PBEsol run on CdHgSSe(100) in Pmn21, 4.2 Å thick film finished: γ_surf = 0.22 J m-2
PBEsol run on Zr2TiN(100) in Immm, 4.9 Å thick film finished: γ_surf = 2.33 J m-2
PBEsol run on Au3InSbBi(010) in P21/m, 4.1 Å thick film finished: γ_surf = 0.51 J m-2
BEEF-vdW run on Ti6RhNi5(100) in C2/m, 12.7 Å thick film (remark: doubtful: it includes the strain energy of another functional's geometry) finished: γ_surf = 1.87 J m-2
PBEsol run on VCoSi(001) in Pnma, 6.8 Å thick film finished: γ_surf = 3.24 J m-2
r2SCAN run on BaCdO2(001) in Pnma, 6.0 Å thick film finished: γ_surf = 0.90 J m-2
HSE06 run on YScMn2CSi2 in Cm, (010) surface, 7.4 Å film (remark: doubtful: it includes the strain energy of another functional's geometry) finished: γ_surf = 1.62 J m-2
SG4 run on TaNi2Al5 in I4/mmm, (100) surface, 9.8 Å film (remark: doubtful: it includes the strain energy of another functional's geometry) finished: γ_surf = 1.98 J m-2
HSE06 run on BaAg2Te2(010) in Pnma, 4.6 Å thick film (remark: doubtful: it includes the strain energy of another functional's geometry) finished: γ_surf = 0.35 J m-2
LDA run on InGaF6(11-20) in R-3, 10.3 Å thick film (remark: doubtful: it includes the strain energy of another functional's geometry) finished: γ_surf = 0.91 J m-2
PBEsol run on Mg2CdZnSe4 in I-42m, (100) surface, 5.9 Å film finished: γ_surf = 1.01 J m-2
r2SCAN+D3(BJ)-ATM run on Ca2AlF8(100) in C2/m, 13.1 Å thick film finished: γ_surf = 0.76 J m-2